## Xe (space group P6₃/mmc)
vdW-DF3-opt2 results
stiffness matrix element C13: 1.80 GPa
stiffness matrix element C33: 9.19 GPa
stiffness matrix element C44: 2.17 GPa
Poisson's ratio (Hill): 0.253

## In4Hf2SnO12 (space group P1)
DFT-r2SCAN results
average volume per atom: 12 Å^3/atom

## TiCr₂CdO₆ (space group R3)
DFT-PBEsol results
remark: doubtful
electron effective mass: 3.38 m_0

## TiZrO₄ (space group I-4m2)
PBEsol+U results
average volume per atom: 13 Å^3/atom